N vacancy near the Si₃N₄-on-Si(001) interface after F addition to the defect, depth in a-Si₃N₄ = 3.7 Å, relative to interface 1 | HISS (remark: one site in one model; not checked against measurements) | binding energy Eb referenced to an isolated F atom, positive for a bound state, with the defect charge unchanged at +1: 4.12 eV | binding energy Eb referenced to an isolated F atom, positive for a bound state, with the defect charge unchanged at 0: 5.40 eV | F binding energy with respect to the isolated atom, Fermi energy at the valence-band edge of Si (positive if binding is favourable): 5.40 eV | energy required to remove F as a free atom with EF at the center of the Si bandgap: 5.31 eV | fluorine binding energy referenced to the free atom for a Fermi level at the silicon conduction band edge (positive when bound): 4.98 eV
N on O's site with added F near the interface of amorphous SiO2 on amorphous InGaZnO4 (model 2), 3.5 Å into the amorphous InGaZnO4 from interface 1 | DFT-HSE06 (remark: one site in one model; its depth differs with its charge; not checked against measurements) | binding energy Eb referenced to an isolated F atom, positive for a bound state, with the defect charge unchanged at -1: 2.36 eV | energy gain on capture of a free F atom (positive if bound), Fermi level at the a-InGaZnO₄ conduction band minimum: 3.61 eV
As dangling bond (backed by two Ga and one As) with added F near the interface of Al2O3 on As-terminated GaAs(001), 1.2 Å deep in GaAs, measured from interface 2, its As-terminated (001) bottom face adjoining Al₂O₃ | DFT-r2SCAN (remark: one site in one model; the site was built around H, so may be tight; a lower structure may be missing; the passivant doesn't stay bonded at the defect; the defect moves or rebonds away from this site; its depth differs with its charge; not checked against measurements) | energy released on binding a free F atom with the Fermi level in the middle of the GaAs band gap: 4.54 eV | E_bind(F) (isolated-atom reference, exothermic positive, EF = E_CBM of GaAs): 4.97 eV
C dangling bond with three Si neighbors and an added F atom near the 4H-SiC(112̄0)/SiO₂ interface, distance 0.9 Å from interface 2 into 4H-SiC | DFT-r2SCAN (remark: one site in one model; the site was built around H, so may be tight; a lower structure may be missing; the passivant doesn't stay bonded at the defect; the defect moves or rebonds away from this site; its depth differs with its charge; not checked against measurements) | binding energy Eb referenced to an isolated F atom, positive for a bound state, with the defect charge unchanged at -1: 3.55 eV | energy gain on capture of a neutral F atom from vacuum (Fermi level at the centre of the 4H-SiC gap, positive if exothermic): 3.28 eV